r2SCAN meta-GGA run on am-InGaZnO4, O atom (bonded to 1 In, 1 Ga and 1 Zn; 3.13 Å from the defect) at interstitial H (charge -1; as H on metal; nearest metals In at 1.9 Å, In at 2.0 Å, Zn at 3.3 Å, Zn at 3.3 Å and Ga at 3.3 Å) (remark: such values missed their lab check; a learned potential made the glass; usually not the lowest form at this charge) finished: C_Q(¹⁷O) = 6.02 MHz, asymmetry parameter η of the electric field gradient tensor = 0.54